1. gaseous ZrCl3(SMe), name: trichloro(methanethiolato)zirconium: binary-encounter-Bethe (BEB) theory on G0W0 levels//ωB97X-D3(BJ) (remark: not checked against measurements) total ionization cross section at an incident electron energy of 100 eV 20.2 Å², total ionization cross section at an incident electron energy of 200 eV 15.6 Å², total ionization cross section at an incident electron energy of 500 eV 8.90 Å², total ionization cross section at an incident electron energy of 1000 eV 5.34 Å²
2. gaseous Se(CF3), name: (trifluoromethyl)selenium: binary-encounter-Bethe (BEB) theory on G0W0 levels//ωB97X-D3(BJ) (remark: not checked against measurements) total ionization cross section at an incident electron energy of 100 eV 8.63 Å², total ionization cross section at an incident electron energy of 200 eV 7.41 Å², total ionization cross section at an incident electron energy of 500 eV 4.68 Å², total ionization cross section at an incident electron energy of 1000 eV 2.93 Å²
3. gaseous Al(O)H, name: hydridooxoaluminium: binary-encounter-Bethe (BEB) theory on G0W0 levels//ωB97X-D3(BJ) (remark: not checked against measurements) total ionization cross section at an incident electron energy of 100 eV 5.49 Å², total ionization cross section at an incident electron energy of 200 eV 4.31 Å², total ionization cross section at an incident electron energy of 500 eV 2.52 Å², total ionization cross section at an incident electron energy of 1000 eV 1.52 Å²
4. gaseous ZnEtCl, name: chloro(ethyl)zinc: binary-encounter-Bethe (BEB) theory on G0W0 levels//ωB97X-D3(BJ) (remark: not checked against measurements) total ionization cross section at an incident electron energy of 100 eV 12.1 Å², total ionization cross section at an incident electron energy of 200 eV 9.90 Å², total ionization cross section at an incident electron energy of 500 eV 6.13 Å², total ionization cross section at an incident electron energy of 1000 eV 3.84 Å²
5. gaseous SnCl4(OMe2), name: tetrachloro(dimethyl ether)tin: binary-encounter-Bethe (BEB) theory on G0W0 levels//ωB97X-D3(BJ) (remark: not checked against measurements) total ionization cross section at an incident electron energy of 100 eV 23.7 Å², total ionization cross section at an incident electron energy of 200 eV 18.5 Å², total ionization cross section at an incident electron energy of 500 eV 10.6 Å², total ionization cross section at an incident electron energy of 1000 eV 6.39 Å²
6. gaseous SiH3(OCH2CF3), name: (2,2,2-trifluoroethoxy)silane: binary-encounter-Bethe (BEB) theory on G0W0 levels//ωB97X-D3(BJ) (remark: not checked against measurements) total ionization cross section at an incident electron energy of 100 eV 12.6 Å², total ionization cross section at an incident electron energy of 200 eV 10.9 Å², total ionization cross section at an incident electron energy of 500 eV 6.86 Å², total ionization cross section at an incident electron energy of 1000 eV 4.28 Å²
7. gaseous InHCl2, name: dichlorohydridoindium: binary-encounter-Bethe (BEB) theory on G0W0 levels//ωB97X-D3(BJ) (remark: not checked against measurements) total ionization cross section at an incident electron energy of 100 eV 10.9 Å², total ionization cross section at an incident electron energy of 200 eV 8.68 Å², total ionization cross section at an incident electron energy of 500 eV 5.18 Å², total ionization cross section at an incident electron energy of 1000 eV 3.17 Å²
8. gaseous GeCl3(OSiH3), name: trichloro(siloxy)germane: binary-encounter-Bethe (BEB) theory on G0W0 levels//ωB97X-D3(BJ) (remark: not checked against measurements) total ionization cross section at an incident electron energy of 100 eV 17.4 Å², total ionization cross section at an incident electron energy of 200 eV 13.5 Å², total ionization cross section at an incident electron energy of 500 eV 7.78 Å², total ionization cross section at an incident electron energy of 1000 eV 4.67 Å²
9. gaseous AlMeBr2, name: dibromo(methyl)aluminium: binary-encounter-Bethe (BEB) theory on G0W0 levels//ωB97X-D3(BJ) (remark: not checked against measurements) total ionization cross section at an incident electron energy of 100 eV 13.5 Å², total ionization cross section at an incident electron energy of 200 eV 10.1 Å², total ionization cross section at an incident electron energy of 500 eV 5.61 Å², total ionization cross section at an incident electron energy of 1000 eV 3.33 Å²
10. gaseous i-C3F7, name: heptafluoroisopropyl radical: binary-encounter-Bethe (BEB) theory on G0W0 levels//ωB97X-D3(BJ) (remark: not checked against measurements) total ionization cross section at an incident electron energy of 100 eV 12.2 Å², total ionization cross section at an incident electron energy of 200 eV 11.4 Å², total ionization cross section at an incident electron energy of 500 eV 7.69 Å², total ionization cross section at an incident electron energy of 1000 eV 4.93 Å²
11. gaseous InOF, name: fluorooxoindium: binary-encounter-Bethe (BEB) theory on G0W0 levels//ωB97X-D3(BJ) (remark: not checked against measurements) total ionization cross section at an incident electron energy of 100 eV 7.30 Å², total ionization cross section at an incident electron energy of 200 eV 6.46 Å², total ionization cross section at an incident electron energy of 500 eV 4.20 Å², total ionization cross section at an incident electron energy of 1000 eV 2.67 Å²
12. gaseous GeFI3, name: fluorotriiodogermane: binary-encounter-Bethe (BEB) theory on G0W0 levels//ωB97X-D3(BJ) (remark: not checked against measurements) total ionization cross section at an incident electron energy of 100 eV 18.0 Å², total ionization cross section at an incident electron energy of 200 eV 13.4 Å², total ionization cross section at an incident electron energy of 500 eV 7.53 Å², total ionization cross section at an incident electron energy of 1000 eV 4.48 Å²
13. gaseous AlBr3(NHMe2), name: tribromo(dimethylamine)aluminium: binary-encounter-Bethe (BEB) theory on G0W0 levels//ωB97X-D3(BJ) (remark: not checked against measurements) total ionization cross section at an incident electron energy of 100 eV 22.6 Å², total ionization cross section at an incident electron energy of 200 eV 17.1 Å², total ionization cross section at an incident electron energy of 500 eV 9.65 Å², total ionization cross section at an incident electron energy of 1000 eV 5.76 Å²
14. gaseous CHF2I, name: difluoroiodomethane: binary-encounter-Bethe (BEB) theory on G0W0 levels//ωB97X-D3(BJ) (remark: not checked against measurements) total ionization cross section at an incident electron energy of 100 eV 9.02 Å², total ionization cross section at an incident electron energy of 200 eV 7.37 Å², total ionization cross section at an incident electron energy of 500 eV 4.47 Å², total ionization cross section at an incident electron energy of 1000 eV 2.76 Å²
15. gaseous HfHCl3, name: trichlorohydridohafnium: binary-encounter-Bethe (BEB) theory on G0W0 levels//ωB97X-D3(BJ) (remark: not checked against measurements) total ionization cross section at an incident electron energy of 100 eV 13.8 Å², total ionization cross section at an incident electron energy of 200 eV 10.6 Å², total ionization cross section at an incident electron energy of 500 eV 6.11 Å², total ionization cross section at an incident electron energy of 1000 eV 3.67 Å²
16. gaseous ScHCl2, name: dichlorohydridoscandium: binary-encounter-Bethe (BEB) theory on G0W0 levels//ωB97X-D3(BJ) (remark: not checked against measurements) total ionization cross section at an incident electron energy of 100 eV 10.5 Å², total ionization cross section at an incident electron energy of 200 eV 8.10 Å², total ionization cross section at an incident electron energy of 500 eV 4.66 Å², total ionization cross section at an incident electron energy of 1000 eV 2.80 Å²
17. gaseous TiCl3(hfac), name: trichloro(hexafluoroacetylacetonato)titanium: binary-encounter-Bethe (BEB) theory on Hartree-Fock orbitals with an ωB97M-V threshold (remark: not checked against measurements) total ionization cross section at an incident electron energy of 100 eV 25.3 Å², total ionization cross section at an incident electron energy of 200 eV 22.0 Å², total ionization cross section at an incident electron energy of 500 eV 13.9 Å², total ionization cross section at an incident electron energy of 1000 eV 8.72 Å²
18. gaseous RuOF3, name: trifluorooxoruthenium: binary-encounter-Bethe (BEB) theory on G0W0 levels//ωB97X-D3(BJ) (remark: not checked against measurements) total ionization cross section at an incident electron energy of 100 eV 9.53 Å², total ionization cross section at an incident electron energy of 200 eV 8.69 Å², total ionization cross section at an incident electron energy of 500 eV 5.72 Å², total ionization cross section at an incident electron energy of 1000 eV 3.64 Å²
19. gaseous nPrCHO, name: butanal: binary-encounter-Bethe (BEB) theory on G0W0 levels//ωB97X-D3(BJ) (remark: not checked against measurements) total ionization cross section at an incident electron energy of 100 eV 12.0 Å², total ionization cross section at an incident electron energy of 200 eV 9.73 Å², total ionization cross section at an incident electron energy of 500 eV 5.78 Å², total ionization cross section at an incident electron energy of 1000 eV 3.52 Å²
20. gaseous MnO2Cl, name: chlorodioxomanganese: binary-encounter-Bethe (BEB) theory on G0W0 levels//ωB97X-D3(BJ) (remark: not checked against measurements; a ground state's spin is unsure) total ionization cross section at an incident electron energy of 100 eV 9.24 Å², total ionization cross section at an incident electron energy of 200 eV 7.95 Å², total ionization cross section at an incident electron energy of 500 eV 5.03 Å², total ionization cross section at an incident electron energy of 1000 eV 3.15 Å²
21. gaseous YFCl2, name: dichlorofluoroyttrium: binary-encounter-Bethe (BEB) theory on G0W0 levels//ωB97X-D3(BJ) (remark: not checked against measurements) total ionization cross section at an incident electron energy of 100 eV 11.8 Å², total ionization cross section at an incident electron energy of 200 eV 9.41 Å², total ionization cross section at an incident electron energy of 500 eV 5.57 Å², total ionization cross section at an incident electron energy of 1000 eV 3.38 Å²
22. gaseous NbF5(py), name: pentafluoro(pyridine)niobium: binary-encounter-Bethe (BEB) theory on Hartree-Fock orbitals with an ωB97M-V threshold (remark: not checked against measurements) total ionization cross section at an incident electron energy of 100 eV 18.0 Å², total ionization cross section at an incident electron energy of 200 eV 15.9 Å², total ionization cross section at an incident electron energy of 500 eV 10.2 Å², total ionization cross section at an incident electron energy of 1000 eV 6.40 Å²
23. gaseous GaOF, name: fluorooxogallium: binary-encounter-Bethe (BEB) theory on G0W0 levels//ωB97X-D3(BJ) (remark: not checked against measurements) total ionization cross section at an incident electron energy of 100 eV 5.89 Å², total ionization cross section at an incident electron energy of 200 eV 5.30 Å², total ionization cross section at an incident electron energy of 500 eV 3.57 Å², total ionization cross section at an incident electron energy of 1000 eV 2.33 Å²
24. gaseous disilazane: binary-encounter-Bethe (BEB) theory on G0W0 levels//ωB97X-D3(BJ) (remark: not checked against measurements) total ionization cross section at an incident electron energy of 100 eV 10.5 Å², total ionization cross section at an incident electron energy of 200 eV 7.96 Å², total ionization cross section at an incident electron energy of 500 eV 4.50 Å², total ionization cross section at an incident electron energy of 1000 eV 2.68 Å²